Computed values

At the HSE06+D3 level, SO₂ (space group Aea2) ([100] axis strained uniaxially by +1.6%) shows a calculated lowest direct band-gap energy E_dir of 5.187 eV and a median optical transition energy of 11.69 eV.
At the HSE level, Zn₄P₆N₁₂S (space group I-43m) ([111] axis strained uniaxially by -3%) shows a calculated lowest direct band-gap energy E_dir of 5.950 eV.
According to HISS, C₄H₄N₈O₂ (space group P2₁/c) (+2.4% [001] uniaxial strain, lateral dimensions fixed) has a calculated lowest direct band-gap energy E_dir of 4.136 eV and a hole effective mass (harmonic mean over directions) of 4.397 m₀.
At the r²SCAN level, HfZrN₂O (space group I4mm) (lattice fixed to that of HfTiN₂O) shows a calculated lowest direct band-gap energy E_dir of 2.424 eV.
At the r²SCAN level, Ga₇AlTeSe₇ (space group P3m1) (pressurized to 4 GPa) shows a calculated lowest direct band-gap energy E_dir of 1.329 eV.
At the r2SCAN0 level, C₄H₉PO₄S (space group Pc) ([001] axis strained uniaxially by +2%) shows a calculated lowest direct band-gap energy E_dir of 6.426 eV.
At the HSE level, MgGeP2 (space group I-42d) (+3% biaxial strain in the (001) plane, other dimensions held) shows a calculated lowest direct band-gap energy E_dir of 2.107 eV, a hole effective mass (harmonic mean over directions) of 0.287 m₀, a median optical transition energy of 5.132 eV, a strain energy per atom of 18.91 meV per atom and a mean biaxial stress (tension positive) of 4.399 GPa. Measurements on unstrained MgGeP2 (sphalerite, F-43m) find a band gap of 2.0 eV.
According to HSE, PbCd2Se2Te (space group P3m1) (on the lattice of PbMg2Se2Te) (remark: doubtful) has a calculated lowest direct band-gap energy E_dir of 1.122 eV.